Calculated properties

Formula	System	Method	Remark	As 3d core-level shift relative to the perfect crystal [eV]	As 3d BE shift due to initial-state effects, relative to the perfect lattice [eV]	Screening contribution to the As 3d binding-energy shift with respect to the pristine crystal [eV]
cubic GaAs	($\mathrm{N_{As}}$ + $\mathrm{V_{As}}$) complex, charge +3, atom: As with 4 Ga at 2.45 to 2.51 Å, 3.9 Å from the defect	r2SCAN ΔSCF	such values missed their lab check; one k-point can split like atoms by about 0.3 eV	0.78	0.82	-0.04